First-principles data

When the neutral tin self-interstitial (Snᵢ) in triclinic K2 Se3 Sn1 (P1̄, no. 2) (relative to the pure elements, supercell of 36 atoms) is calculated with AM05 (remark: doubtful: it includes the strain energy of another functional's geometry), the defect formation energy is 0.66 eV.

We ran PBEsol on neutral antisite iridium on the titanium sublattice (Ir(Ti)) in tetragonal Ir2 Ta1 Ti1 (P4/mmm, no. 123) (relative to the pure elements, supercell of 32 atoms) (remark: doubtful) and found that its defect formation energy is 0.32 eV.

When neutral antisite antimony on the gallium sublattice (Sb(Ga)) (site 4 of 4) in triclinic As3 Ga4 In4 Sb5 (P1, no. 1) (relative to the pure elements, supercell of 32 atoms) is calculated with PBEsol (remark: doubtful), the defect formation energy is 1.47 eV.

When a neutral Pb vacancy (site 4 of 6) in Pb3S2Se (Cm) (36-atom cell, from the pure elements) is calculated with PBEsol, the defect formation energy is 1.43 eV.

When the neutral silver vacancy (V(Ag)) (site 5 of 7) in orthorhombic Ag14 Au1 Bi1 (Amm2, no. 38) (relative to the pure elements, supercell of 32 atoms) is calculated with BLYP (remark: doubtful: it includes the strain energy of another functional's geometry), the defect formation energy is 0.25 eV.

We ran PET-MAD-S 1.6 (machine-learned potential) on neutral antisite titanium on the strontium sublattice (Ti(Sr)) (site 2 of 2) in trigonal O9 Sr3 Ta2 Ti1 (P3̄m1, no. 164) (relative to the pure elements, supercell of 45 atoms) and found that its defect formation energy is 3.32 eV.

When a neutral Sb vacancy (site 1 of 4) in In4GaPSb4 (Cm) (30-atom cell, from the pure elements) is calculated with HSE06 (remark: doubtful: it includes the strain energy of another functional's geometry), the defect formation energy is 2.85 eV.

We ran LDA on a neutral copper interstitial (Cuᵢ) in monoclinic As1 Ga4 In1 Sb4 (Cm, no. 8) (relative to the pure elements, supercell of 30 atoms) (remark: doubtful: it includes the strain energy of another functional's geometry) and found that its defect formation energy is 1.18 eV.

When a neutral N interstitial in Sr2Mg2SiGe (P4mm) (24-atom cell, from the pure elements) is calculated with r2SCAN, the defect formation energy is -0.37 eV.

We ran optPBE-vdW on neutral antisite magnesium on the nickel sublattice (Mg(Ni)) in trigonal Ga2 La1 Mg1 Ni2 (P3̄m1, no. 164) (relative to the pure elements, supercell of 24 atoms) (remark: doubtful: it includes the strain energy of another functional's geometry) and found that its defect formation energy is 1.20 eV.

We ran optB88-vdW on a neutral hydrogen interstitial (Hᵢ) in monoclinic Al3 As2 Sb1 (Pm, no. 6) (relative to the pure elements, supercell of 48 atoms) (remark: doubtful: it includes the strain energy of another functional's geometry) and found that its defect formation energy is 1.39 eV.

We ran PET-OMat-S (machine-learned potential) on a neutral Se vacancy in LaYGeSe (R3m) (28-atom cell, from the pure elements) and found that its defect formation energy is 4.23 eV.

When the neutral indium vacancy (V(In)) (site 2 of 3) in triclinic As1 Ga4 In3 Sb6 (P1, no. 1) (relative to the pure elements, supercell of 28 atoms) is calculated with PET-MAD-S 1.6 (machine-learned potential), the defect formation energy is 2.64 eV.

We ran PET-MAD-S 1.6 (machine-learned potential) on neutral antisite tungsten on the arsenic sublattice (W(As)) (next to 1 Mo and 3 W) in monoclinic As6 Mo1 Ta1 W2 (Cm, no. 8) (relative to the pure elements, supercell of 30 atoms) and found that its defect formation energy is 2.71 eV.

We ran LDA on the neutral phosphorus vacancy (V(P)) (site 2 of 4) in monoclinic Al1 In1 P1 Sb1 (Cm, no. 8) (relative to the pure elements, supercell of 32 atoms) (remark: doubtful: it includes the strain energy of another functional's geometry) and found that its defect formation energy is 3.22 eV.

We ran LDA on the neutral sulfur vacancy (V(S)) (site 3 of 5) in monoclinic Mg2 Pb5 S5 Se2 (Cm, no. 8) (relative to the pure elements, supercell of 42 atoms) (remark: doubtful: it includes the strain energy of another functional's geometry) and found that its defect formation energy is 2.36 eV.

When a neutral argon interstitial (Arᵢ) in hexagonal As1 Li3 (P6₃/mmc, no. 194) (24-atom supercell, As-rich conditions) is calculated with HSE06 (remark: doubtful: it includes the strain energy of another functional's geometry), the defect formation energy is 2.62 eV.

When neutral antisite arsenic on the phosphorus sublattice (As(P)) (site 3 of 6) in triclinic Al3 As1 In4 P6 (P1, no. 1) (relative to the pure elements, supercell of 28 atoms) is calculated with PBEsol (remark: doubtful: it relaxed to a cell whose proportions differ from the given one's by over 8%), the defect formation energy is 0.19 eV.

When neutral antisite silicon on the magnesium sublattice (Si(Mg)) in trigonal Al3 Mg3 Rh1 Si2 (P31m, no. 157) (relative to the pure elements, supercell of 54 atoms) is calculated with PBEsol, the defect formation energy is 0.74 eV.

We ran PET-OMat-S (machine-learned potential) on neutral antisite nickel on the cobalt sublattice (Ni(Co)) (next to 8 Co and 4 Fe) in tetragonal Co5 Fe2 Ni1 (I4/mmm, no. 139) (relative to the pure elements, supercell of 32 atoms) and found that its defect formation energy is -0.13 eV.

We ran HSE06 on neutral antisite sulfur on the selenium sublattice (S(Se)) in tetragonal Pb7 S5 Se2 (I4/mmm, no. 139) (relative to the pure elements, supercell of 28 atoms) (remark: doubtful: it includes the strain energy of another functional's geometry) and found that its defect formation energy is 0.06 eV.

When neutral antisite scandium on the iridium sublattice (Sc(Ir)) in cubic Bi1 Ir1 Sc1 (F4̄3m, no. 216) (relative to the pure elements, supercell of 24 atoms) is calculated with HSE06 (remark: doubtful: it includes the strain energy of another functional's geometry), the defect formation energy is 2.19 eV.

When a neutral Te vacancy (site 2 of 2) in Cd7HgS6Te2 (P3m1) (48-atom cell, from the pure elements) is calculated with vdW-DF-cx (remark: doubtful: it includes the strain energy of another functional's geometry), the defect formation energy is 1.22 eV.

We ran PBEsol on the neutral carbon vacancy (Vac(C)) (site 4 of 6) in trigonal C6 Nb1 Ta3 V2 (P3m1, no. 156) (relative to the pure elements, supercell of 48 atoms) (remark: doubtful) and found that its defect formation energy is 0.19 eV.

When a neutral S vacancy (site 2 of 2) in Ta6CoC3S6 (C2/m) (32-atom cell, from the pure elements) is calculated with r²SCAN+rVV10 (remark: doubtful: it includes the strain energy of another functional's geometry), the defect formation energy is 3.06 eV.

We ran PET-OMat-S (machine-learned potential) on the neutral aluminum vacancy (V(Al)) (site 1 of 3) in trigonal Al3 As3 In1 P1 (P3m1, no. 156) (relative to the pure elements, supercell of 32 atoms) and found that its defect formation energy is 4.11 eV.

When neutral antisite arsenic on the aluminum sublattice (As(Al)) (next to 2 As and 2 Sb) in monoclinic Al3 As3 In1 Sb1 (C2, no. 5) (relative to the pure elements, supercell of 48 atoms) is calculated with TM (remark: doubtful: it includes the strain energy of another functional's geometry), the defect formation energy is 1.78 eV.

We ran HSE06 on a neutral Pt vacancy (site 3 of 4) in Pt4Cu2Al9 (P3m1) (45-atom cell, from the pure elements) (remark: doubtful: it includes the strain energy of another functional's geometry) and found that its defect formation energy is 3.52 eV.

We ran rVV10 on the neutral sulfur vacancy (V(S)) in rhombohedral S1 Sb4 Te2 (R3̄m, no. 166) (relative to the pure elements, supercell of 28 atoms) and found that its defect formation energy is 1.92 eV.

When a neutral Se-on-Te antisite in Ta4CuTe4Se4 (F-43m) (52-atom cell, from the pure elements) is calculated with optB86b-vdW (remark: doubtful: it includes the strain energy of another functional's geometry), the defect formation energy is -0.37 eV.

We ran PET-OMat-S (machine-learned potential) on the neutral silicon vacancy (V(Si)) (5-fold site) in tetragonal La2 Mg1 Rh4 Si3 (P4̄m2, no. 115) (relative to the pure elements, supercell of 30 atoms) and found that its defect formation energy is 2.96 eV.

We ran TM on the neutral zinc vacancy (V(Zn)) (next to 3 Pd, 4 Pt and 1 Zn) in trigonal Pd2 Pt3 Zn4 (P3̄m1, no. 164) (relative to the pure elements, supercell of 36 atoms) (remark: doubtful: it includes the strain energy of another functional's geometry) and found that its defect formation energy is 2.28 eV.